Crystal  Space group  Case  experiment  Theory  Remark  Calculated band-gap energy [eV]
CuAl2-type iron distannide  -  -  -  DFT-r2SCAN  not the ground state  0.0
InSc₈ZnZr₂  No. 139  -  -  DFT-HSE06  -  0.0
ordered TaW₀.₅Mo₁.₅  No. 38  -  -  LAK  -  0.0
GeMgO₆Sc₂  No. 146  -  -  DFT-HSE06  -  6.3
BiIn₂SbSe₄  No. 10  -  -  SOGGA  -  0.0
barium disilicide  No. 212  -  BaSi2 (orthorhombic): band gap 1.3 eV (polycrystal, resistivity vs temperature)  DFT-HSE06  -  0.4
cobalt distannide  No. 140  -  -  optB88-vdW  -  0.0
AlBPSb  No. 156  -  -  DFT-PBEsol  -  0.6
BaNa₄Sb₂  No. 166  at the lattice parameters of Na₄BaAs₂  -  evGW@r2SCAN  -  2.1
MgMoPt₆  No. 123  -  -  PBEsol+DMFT  -  0.0
La2NiO2  I4/mmm  on the lattice of La2NiN2  -  HSE12  -  0.0
Ga₃Mg  No. 221  -  -  vdW-DF3-opt2  -  0.0